With r2SCAN, we obtain for a neutral hydrogen interstitial defect (Hᵢ) in vanadium(III) fluoride (space group Pm3̄m) (32-atom supercell) a largest atomic spin magnetic moment of 1.659 Bohr magnetons.
Calculations on a bismuth dopant on a sulfur site (Bi_S) (site 3 of 3) in AgCd₂GaS₄ (space group Pmn2₁) (substitution level 1/16) with PBEsol (remark: doubtful: differences from other cells or methods may come from unequal k-meshes, smearings or other settings) yield a largest atomic spin magnetic moment of 0.214 Bohr magnetons.